Simulation summary

At the r2SCAN shifted to the HSE06 gap level, Ho3YN4 in Pm-3m shows an α_direct at λ = 589 nm of 20 per μm and an ideal solar cell efficiency for a 0.5 μm thick absorber with direct absorption only of 22.0 %.